According to r2SCAN-D4/SMD//B3LYP-D4, the H2SO4-aided reaction of Si(NH2)3-N(SiH3)2 (SiN cluster model) with liquid water to break the Si-N bond (with 3 extra water molecules treated explicitly, 1 mol L⁻¹ preassembled etchant, via an associative pathway) (remark: this method missed its lab check; the change with temperature is unreliable; probably overstates the barrier, as another protonated group would leave first; ωB97M-V's Si-N barriers are far below those from measured etch rates) has a log10 of the Eyring rate constant per bond (s⁻¹) at 80 °C and 1 M preassociated etchant of 0.8 and a log10 of the Eyring rate constant per bond (s⁻¹) at 160 °C and 1 M preassociated etchant of 3.0. According to PBE0-D3(BJ)/SMD//B3LYP-D4, the aqueous oxidation of the Si-Si bond of SiH(SiH3)2-SiH3 (a cluster model of silicon) by H2O2 with F⁻ (stepwise oxidation by 1 molar preassociated etchant with 3 added explicit waters) (remark: this method missed its lab check; the change with temperature is unreliable) has a log10 of the Eyring rate constant per bond (s⁻¹) at 80 °C and 1 M preassociated etchant of -2.6. According to LC-ωPBE-D3(BJ)/SMD//B3LYP-D4, the reaction of B(OH)2–NHSiH3 (model compound for SiBN) with HF and the H3O⁺ ion that cleaves the B–N linkage in water (with 3 extra water molecules treated explicitly, 1 mol L⁻¹ preassembled etchant, via an associative pathway) (remark: this method missed its lab check; the change with temperature is unreliable) has a log10 of the Eyring rate constant per bond (s⁻¹) at 80 °C and 1 M preassociated etchant of 5.4. At the LC-ωPBE-D3(BJ)/SMD//B3LYP-D4 level, aqueous acid attack by H3O⁺ on cluster-modeled low-k organosilicate (Si(CH3)2(OH)-OSi(OH)3) with hydrolytic Si-O bond rupture (with 3 extra explicit water molecules and 1 M etchant, via an associative route) (remark: this method missed its lab check; the change with temperature is unreliable; probably too high, as the hydronium must stay beside the bond) shows a decadic logarithm of the Eyring–Polanyi rate per bond in s⁻¹ at 80 °C with etchant at 1 mol dm⁻³ of -4.0 and a decadic logarithm of the Eyring–Polanyi rate per bond in s⁻¹ at 160 °C with etchant at 1 mol dm⁻³ of -2.8. According to LC-ωPBE-D3(BJ)/SMD//B3LYP-D4, the aqueous cleavage of the Si-Si bond of SiH2-SiH2 in the ring SiH2(SiH2)3 (a cluster model of amorphous silicon) by HF2⁻ (3 further explicit waters, etchant at 1 mol/L, associative path) (remark: this method missed its lab check; the change with temperature is unreliable) has a decadic logarithm of the Eyring–Polanyi rate per bond in s⁻¹ at 80 °C with etchant at 1 mol dm⁻³ of 0.9. According to r2SCAN-D4/SMD//B3LYP-D4, NH3 attack on a Ge(OH)3-OGe(OH)3 cluster representing GeO2 with Ge–O bond rupture in aqueous medium (with 3 extra explicit water molecules and 1 M etchant, via an associative route) (remark: this method missed its lab check; the change with temperature is unreliable) has a decadic logarithm of the Eyring–Polanyi rate per bond in s⁻¹ at 80 °C with etchant at 1 mol dm⁻³ of 5.4. At the ωB97M-V/C-PCM//B3LYP-D4 level, the aqueous cleavage of the In-O bond of InF2(H2O)-OIn(OH)2(H2O) (a cluster model of In2O3) by water (3 further explicit waters, in pure water, hydrolysis) (remark: this method missed its lab check; the change with temperature is unreliable; the metal has fewer neighbors than in many solids, so may react far more easily than its film; the metal may hold too few waters; ωB97M-V's barriers on metals are below measured ones; forms with a further bridge, which can be much lower, were left out) shows a log10 of the Eyring rate constant per bond (s⁻¹) in pure water at 80 °C of 4.1 and a log10 of the Eyring rate constant per bond (s⁻¹) in pure water at 160 °C of 5.6. According to PBE0-D3(BJ)/SMD//B3LYP-D4, the cleavage of the Ge–H bond in the germanium cluster model GeH(GeH3)2–H by HF in aqueous solution (reactants plus 4 explicit H2O, etchant conc. 1 M, direct non-adduct route) (remark: this method missed its lab check; the change with temperature is unreliable; ωB97M-V's barriers for Ge and SiGe are far above those from measured etch rates) has a decadic logarithm of the Eyring–Polanyi rate per bond in s⁻¹ at 80 °C with etchant at 1 mol dm⁻³ of -9.2. According to PBE0-D3(BJ)/SMD//B3LYP-D4, aqueous Si-N scission with OH⁻ as the etching species (Si(NH2)3-N(CH3)SiH3 cluster for SiCN) (with 3 extra explicit water molecules and 1 M etchant, via an associative route) (remark: this method missed its lab check; the change with temperature is unreliable; ωB97M-V's Si-N barriers are far below those from measured etch rates) has a decadic logarithm of the Eyring–Polanyi rate per bond in s⁻¹ at 80 °C with etchant at 1 mol dm⁻³ of 1.2. According to PBE0-D3(BJ)/SMD//B3LYP-D4, the aqueous cleavage of the Si-O bond of Si(OSiH3)2(OH)-OSiH3 (a cluster model of SiO2) by F⁻ (3 further explicit waters, etchant at 1 mol/L, associative path) (remark: this method missed its lab check; the change with temperature is unreliable) has a decadic logarithm of the Eyring–Polanyi rate per bond in s⁻¹ at 80 °C with etchant at 1 mol dm⁻³ of -0.4. According to r2SCAN-D4/SMD//B3LYP-D4, Si–N bond rupture upon NH3 attack on the silicon nitride model compound Si(NH2)3-N(SiH3)2 in aqueous media (with 3 extra explicit water molecules and 1 M etchant, via an associative route) (remark: this method missed its lab check; the change with temperature is unreliable; ωB97M-V's Si-N barriers are far below those from measured etch rates) has a decadic logarithm of the Eyring–Polanyi rate per bond in s⁻¹ at 80 °C with etchant at 1 mol dm⁻³ of -4.5. At the r2SCAN-D4/SMD//B3LYP-D4 level, the aqueous cleavage of the Si-O bond of Si(CH3)3-OSiH3 (a cluster model of a low-k organosilicate) by acetic acid (with 3 extra explicit water molecules and 1 M etchant, via an associative route) (remark: this method missed its lab check; the change with temperature is unreliable) shows a decadic logarithm of the Eyring–Polanyi rate per bond in s⁻¹ at 80 °C with etchant at 1 mol dm⁻³ of -5.5. At the LC-ωPBE-D3(BJ)/SMD//B3LYP-D4 level, the reaction of F⁻(aq) with the low-k SiOCH model cluster Si(OSiH3)2(CH3)-OSiH3 that breaks the Si–O bond (with 3 extra explicit water molecules and 1 M etchant, via an associative route) (remark: this method missed its lab check; the change with temperature is unreliable) shows a decadic logarithm of the Eyring–Polanyi rate per bond in s⁻¹ at 80 °C with etchant at 1 mol dm⁻³ of -2.4. According to ωB97M-V/C-PCM//B3LYP-D4, the reaction in which H2O2 in water oxidizes the germanium–silicon bond of the SiGe model cluster Ge(GeH3)(SiH3)(OH)-SiH3 (3 extra explicit H2O, [etchant] = 1 M, multistep oxidation pathway) (remark: this method missed its lab check; the change with temperature is unreliable; ωB97M-V's barriers for Ge and SiGe are far above those from measured etch rates) has a decadic logarithm of the Eyring–Polanyi rate per bond in s⁻¹ at 80 °C with etchant at 1 mol dm⁻³ of -1.3. According to LC-ωPBE-D3(BJ)/SMD//B3LYP-D4, Si–N bond rupture upon HF attack on the silicon nitride model compound Si(NH2)2F-NHSiH3 in aqueous media (1 further explicit water, etchant at 1 mol/L, associative path) (remark: this method missed its lab check; the change with temperature is unreliable; probably overstates the barrier, as another protonated group would leave first; ωB97M-V's Si-N barriers are far below those from measured etch rates) has a decadic logarithm of the Eyring–Polanyi rate per bond in s⁻¹ at 80 °C with etchant at 1 mol dm⁻³ of 0.9. According to PBE0-D3(BJ)/SMD//B3LYP-D4, the aqueous-phase reaction of HF with SiH3–NHSiH3 (hydrogen-rich nitride or polysilazane cluster model) that breaks the Si–N bond (with 3 extra explicit water molecules and 1 M etchant, via an associative route) (remark: this method missed its lab check; the change with temperature is unreliable; ωB97M-V's Si-N barriers are far below those from measured etch rates) has a decadic logarithm of the Eyring–Polanyi rate per bond in s⁻¹ at 80 °C with etchant at 1 mol dm⁻³ of 2.8. According to LC-ωPBE-D3(BJ)/SMD//B3LYP-D4, the aqueous cleavage of the Ge-H bond of GeH(GeH3)2-H (a cluster model of germanium) by NH3 (3 further explicit waters, etchant at 1 mol/L, direct path with no adduct) (remark: this method missed its lab check; the change with temperature is unreliable; ωB97M-V's barriers for Ge and SiGe are far above those from measured etch rates) has a decadic logarithm of the Eyring–Polanyi rate per bond in s⁻¹ at 80 °C with etchant at 1 mol dm⁻³ of -14.6. According to LC-ωPBE-D3(BJ)/SMD//B3LYP-D4, aqueous-phase rupture of the W–O linkage in WO2(OH)-OWO2OH, a cluster mimicking WO3, by a pair of HF molecules (explicit solvation by 3 extra waters, 1 molar etchant in preassociated form, bond from metal to entering group formed first) (remark: this method missed its lab check; the change with temperature is unreliable; rough, as its top isn't a saddle; the metal has fewer neighbors than in many solids, so may react far more easily than its film; the metal may hold too few waters; ωB97M-V's barriers on metals are below measured ones; forms with a further bridge, which can be much lower, were left out) has a log10 of the Eyring rate constant per bond (s⁻¹) at 80 °C and 1 M preassociated etchant of 5.7. According to LC-ωPBE-D3(BJ)/SMD//B3LYP-D4, the aqueous cleavage of the Si-O bond of Si(CH2SiH3)(OH)2-OSiH3 (a cluster model of a low-k film or a silane's monolayer) by HF2⁻ (with 3 extra explicit water molecules and 1 M etchant, via an associative route) (remark: this method missed its lab check; the change with temperature is unreliable; a lower path may exist) has a decadic logarithm of the Eyring–Polanyi rate per bond in s⁻¹ at 80 °C with etchant at 1 mol dm⁻³ of -0.7. According to PBE0-D3(BJ)/SMD//B3LYP-D4, the aqueous cleavage of the Si-O bond of Si(OH)3-OSi(OH)3 (a cluster model of SiO2) by acetic acid (3 further explicit waters, etchant at 1 mol/L, associative path) (remark: this method missed its lab check; the change with temperature is unreliable) has a decadic logarithm of the Eyring–Polanyi rate per bond in s⁻¹ at 80 °C with etchant at 1 mol dm⁻³ of 0.4. At the LC-ωPBE-D3(BJ)/SMD//B3LYP-D4 level, the aqueous oxidation of the Si-H bond of SiH-H on an edge of a ten-atom cage cut from silicon and capped with H, as on a (100) face (a cluster model of silicon) by HO2⁻ (3 extra explicit H2O, [etchant] = 1 M, multistep oxidation pathway) (remark: this method missed its lab check; the change with temperature is unreliable) shows a decadic logarithm of the Eyring–Polanyi rate per bond in s⁻¹ at 80 °C with etchant at 1 mol dm⁻³ of -3.4. According to LC-ωPBE-D3(BJ)/SMD//B3LYP-D4, rupture of the silicon–oxygen bond of the low-k organosilicate model compound Si(CH3)2F-OSiH3 by the OH⁻ anion in an aqueous medium (with 3 extra explicit water molecules and 1 M etchant, via an associative route) (remark: this method missed its lab check; the change with temperature is unreliable) has a decadic logarithm of the Eyring–Polanyi rate per bond in s⁻¹ at 80 °C with etchant at 1 mol dm⁻³ of 2.9. According to r2SCAN-D4/SMD//B3LYP-D4, the aqueous reaction Si(OH)F2-OH + H3O⁺ (acid hydrolysis of the Si-O bond) (with 3 extra explicit water molecules and 1 M etchant, via an associative route) (remark: this method missed its lab check; the change with temperature is unreliable; probably too high, as the hydronium must stay beside the bond) has a decadic logarithm of the Eyring–Polanyi rate per bond in s⁻¹ at 80 °C with etchant at 1 mol dm⁻³ of 2.9 and a decadic logarithm of the Eyring–Polanyi rate per bond in s⁻¹ at 160 °C with etchant at 1 mol dm⁻³ of 2.9. According to ωB97M-V/C-PCM//B3LYP-D4, the aqueous cleavage of the Ti-N bond of Ti(OOH)(OH)2-NHTi(OH)3 (a cluster model of titanium nitride in peroxide) by H2O2 (keeping its O-O bond) (3 extra explicit H2O, [etchant] = 1 M, incoming ligand coordinates to the metal first) (remark: this method missed its lab check; the change with temperature is unreliable; the metal has fewer neighbors than in many solids, so may react far more easily than its film; the metal may hold too few waters; ωB97M-V's barriers on metals are below measured ones; forms with a further bridge, which can be much lower, were left out) has a decadic logarithm of the Eyring–Polanyi rate per bond in s⁻¹ at 80 °C with etchant at 1 mol dm⁻³ of 2.8. At the DLPNO-CCSD(T)/CBS//B3LYP-D4 plus ωB97M-V/SMD solvation level, the wet chemical oxidation of the Si-Si bond in silicon (cluster model Si(SiH3)2(OH)-SiH3) by aqueous HO2⁻ (2 extra explicit H2O, [etchant] = 1 M, multistep oxidation pathway) (remark: this method missed its lab check; the change with temperature is unreliable) shows a decadic logarithm of the Eyring–Polanyi rate per bond in s⁻¹ at 80 °C with etchant at 1 mol dm⁻³ of 8.0. According to ωB97M-V/C-PCM//B3LYP-D4, the aqueous cleavage of the Si-N bond of Si(NHSiH3)2(OH)-NHSiH3 (a cluster model of silicon nitride) by HF with acetic acid (3 further explicit waters, etchant at 1 mol/L, its parts already together, associative path) (remark: this method missed its lab check; the change with temperature is unreliable; ωB97M-V's Si-N barriers are far below those from measured etch rates) has a log10 of the Eyring rate constant per bond (s⁻¹) at 80 °C and 1 M preassociated etchant of 4.8. At the PBE0-D3(BJ)/SMD//B3LYP-D4 level, the aqueous-phase oxidation of SiHF2-GeH3 (a cluster representing SiGe) at the Si-Ge bond by the HO2⁻ ion (3 extra explicit H2O, [etchant] = 1 M, multistep oxidation pathway) (remark: this method missed its lab check; the change with temperature is unreliable; ωB97M-V's barriers for Ge and SiGe are far above those from measured etch rates) shows a decadic logarithm of the Eyring–Polanyi rate per bond in s⁻¹ at 80 °C with etchant at 1 mol dm⁻³ of 7.5. According to PBE0-D3(BJ)/SMD//B3LYP-D4, HF attack on a Si(OSiH3)(OH)2-OSiH3 cluster representing SiO2 with Si–O bond rupture in aqueous medium (with 6 extra explicit water molecules and 1 M etchant, via an associative route) (remark: this method missed its lab check; the change with temperature is unreliable) has a decadic logarithm of the Eyring–Polanyi rate per bond in s⁻¹ at 80 °C with etchant at 1 mol dm⁻³ of 1.9. According to DLPNO-CCSD(T)/CBS//B3LYP-D4 plus ωB97M-V/SMD solvation, HF attack on a Si(OSiH3)F2-OSiH3 cluster representing SiO2 with Si–O bond rupture in aqueous medium (1 further explicit water, etchant at 1 mol/L, associative path) (remark: this method missed its lab check; the change with temperature is unreliable) has a decadic logarithm of the Eyring–Polanyi rate per bond in s⁻¹ at 80 °C with etchant at 1 mol dm⁻³ of 2.8. At the LC-ωPBE-D3(BJ)/SMD//B3LYP-D4 level, the breaking of the Ga-O bond in a cluster model of Ga2O3, GaF2(H2O)-OGa(OH)2(H2O), on reaction with F⁻ in the aqueous phase (3 extra explicit H2O, [etchant] = 1 M, incoming ligand coordinates to the metal first) (remark: this method missed its lab check; the change with temperature is unreliable; the metal has fewer neighbors than in many solids, so may react far more easily than its film; the metal may hold too few waters; ωB97M-V's barriers on metals are below measured ones; forms with a further bridge, which can be much lower, were left out) shows a decadic logarithm of the Eyring–Polanyi rate per bond in s⁻¹ at 80 °C with etchant at 1 mol dm⁻³ of 7.9. According to PBE0-D3(BJ)/SMD//B3LYP-D4, the aqueous-phase oxidation of GeH3-SiH3 (a cluster representing SiGe) at the Ge-Si bond by the HO2⁻ ion (3 extra explicit H2O, [etchant] = 1 M, multistep oxidation pathway) (remark: this method missed its lab check; the change with temperature is unreliable; ωB97M-V's barriers for Ge and SiGe are far above those from measured etch rates) has a decadic logarithm of the Eyring–Polanyi rate per bond in s⁻¹ at 80 °C with etchant at 1 mol dm⁻³ of 5.6. According to PBE0-D3(BJ)/SMD//B3LYP-D4, the aqueous cleavage of the Ga-O bond of Ga(OH)2(H2O)-OGa(OH)2(H2O) (a cluster model of Ga2O3) by HF (3 further explicit waters, etchant at 1 mol/L, a path on which the metal first binds the new group) (remark: this method missed its lab check; the change with temperature is unreliable; the metal has fewer neighbors than in many solids, so may react far more easily than its film; the metal may hold too few waters; ωB97M-V's barriers on metals are below measured ones; forms with a further bridge, which can be much lower, were left out) has a decadic logarithm of the Eyring–Polanyi rate per bond in s⁻¹ at 80 °C with etchant at 1 mol dm⁻³ of 7.5.